Calculated properties

compound & case & theory & remark & result \\
\hline
the reaction Ru(acac)2(CO)2* → Ru(acac)(CO)2* + acac* on Ru(0001) precovered with 5.7 CO per nm² & 1.59 nm² cell, acac: acetylacetonate & r2SCAN+rVV10//rev-vdW-DF2 & the same calculation in rev-vdW-DF2 missed its lab check on clean surfaces' barriers; a lower path may have been missed; DFT didn't follow the whole path & transition-state energy relative to the adsorbed reactant 1.11 eV \\
step Mo((CH3)3CN)2(N(CH3)2)2* ⟶ Mo((CH3)3CN)2(N(CH3)2)* + N(CH3)2* over Mo(110) bearing 5.7 × 10¹⁴ CH3 cm⁻² & 1.75 nm² cell & rev-vdW-DF2 & this method missed its lab check on clean surfaces' barriers; the saddle has no imaginary mode on a rigid slab; getting through the layer probably has a higher barrier & transition-state energy relative to the adsorbed reactant 0.56 eV; transition-state energy relative to the gas-phase reactant -0.27 eV \\